Simulation summary

crystal; space group; system; measured; theory; remark; result
Cs2Cr3Te6; C2/m; -; -; DFT-r2SCAN; the magnetic order is undecided; "maximum magnetic moment on an individual atom 3.16 Bohr magnetons; magnetisation μ_0M 0.26 T; magnitude of the spin polarization at the Fermi level 37 %; FM stabilisation energy against the most favourable competing order 0.0 meV per magnetic atom"
Hf2Si (dihafnium silicide); I4/mcm; (101) surface; -; r2SCAN+rVV10; -; γ_surf 2.6 J/m2
Ag3In2(0001); P-3m1; -; -; DFT-r2SCAN; -; work function 4.3 eV
BaSrHfZrO6; F-43m; -; -; G0W0@r2SCAN; -; "electron Fermi-surface complexity factor from one-shot GW 2; smallest principal electron effective mass (G₀W₀) 0.54 m₀; G₀W₀ conduction-band effective mass in the heavy-mass direction 0.54 m₀; assured electron complexity factor (G0W0) 2; assured electron DOS mass m_de from one-shot GW 0.88 m₀"
α′H-dicalcium silicate; Pnma; -; size of the birefringence 0.012 (γ), refractive index 1.651 (γ, at 589 nm, greatest principal value); r2SCAN0, of the electrons alone, at long wavelengths; -; "refractive index anisotropy (Δn) 0.031; refractive index (RI) 1.680"
HfNb2Mo; F-43m; -; -; DFT-r2SCAN; -; compression modulus 172 GPa
zircon-type LuVO4; I41/amd; (100) surface; -; DFT-r2SCAN; -; E_vac − E_VBM 7.7 eV
rocksalt hafnium carbide; Fm-3m; -; -; DFT-r2SCAN; -; "rms Fermi velocity 7.52 10⁵ m/s; unscreened plasma frequency along a 3.70 eV; plasma frequency along the b axis 3.70 eV; c-axis plasma frequency 3.70 eV"
ZnAlPS; R3m; -; -; strained cells' stresses (r2SCAN+rVV10); -; longitudinal modulus used as AMSET input 143 GPa
Ce3Th4O14; C2/m; -; -; DFT-r2SCAN; -; formation enthalpy -4.0 eV per atom
SrZnB2O5; C2; -; -; Boltzmann equation in r2SCAN; -; "proportion of the phonon thermal conductivity due to interband tunnelling at room temperature in r2SCAN 8.61 %; κ_L anisotropy (max/min) at room temperature from the r²SCAN phonon BTE 2.02; lattice thermal conductivity along the least conductive direction at room temperature (BTE, r2SCAN) 2.05 W m⁻¹ K⁻¹; mean relative phonon linewidth at room temperature (r2SCAN) 3.7 %; average κ_L at room temperature (BTE, r2SCAN) 2.95 W m⁻¹ K⁻¹"
Li2ZnSiTe4; I-42m; -; -; r2SCAN+rVV10; -; net magnetization 0.0 μB per atom